DFT results

Compound & Symmetry & System & Functional & Total spin moment per cell [μ_B] & Highest spin magnetic moment among all atomic sites [μ_B] \\
\hline
LaAlWO6 & P312, #149 & Ce_La, site fraction 1/6 & TM & 0.938 & 0.918 \\
KH4MnO2Cl3 & P-1, #2 & neutral He_i, supercell size: 44 atoms & r²SCAN+rVV10 & 20 & 4.400 \\
LiMgFeO3 & C2, #5 & neutral V_Fe, supercell size: 36 atoms & mBEEF & 2 & 4.024 \\
β-GaSe & P63/mmc, #194 & Nb_Ga, site fraction 1/16 & r²SCAN+D3(BJ) & 2 & 1.347 \\